Calculated properties

Task: estimate the r2SCAN on r2SCAN+rVV10 geometries result for one H2 molecule in normal-density amorphous SiO2 generated by bond switching (at one cell's bottleneck, in a ring of 7 Si and 7 O atoms, centred 2.39 Å from the nearest atom of the undisturbed glass, closest contact H to O 2.39 Å) (remark: the same calculation in r2SCAN+rVV10 missed its lab check on average over such films; the glass is a bond-switching model).
Answer: activation energy of permeability (peak of the lowest-barrier path across the glass, gas-phase reference) 0.25 eV and migration barrier from the lowest-energy site to the highest saddle point on the most favorable path through the glass 0.31 eV

Task: estimate the r2SCAN+rVV10 result for one N2 molecule in porous OSG (SiCOH) network of composition Si27C18O45H54 with three Si atoms for every two methyl groups (at one cell's bottleneck, centred 2.98 Å from the nearest atom of the undisturbed glass, closest contact N to H 2.96 Å) (remark: not checked against measurements; the glass is a bond-switching model; what the saddle joins is unconfirmed; a lower path may be missing; the top is approximate, as no saddle converged).
Answer: activation energy of permeability (peak of the lowest-barrier path across the glass, gas-phase reference) -0.11 eV, migration barrier from the lowest-energy site to the highest saddle point on the most favorable path through the glass 0.08 eV and ZPE-corrected minus uncorrected permeation barrier 0.01 eV